r2SCAN-D4//ωB97X-D3(BJ) run on gas-phase ligand-exchange reaction B(CH₃)₃ + AlCl₃ → BCl(CH₃)₂ + Al(CH₃)Cl₂ (remark: not checked against measurements; the saddle lies below the separated products) finished: activation enthalpy at 298 K relative to the separated reactants on the singlet surface = 15.4 kJ/mol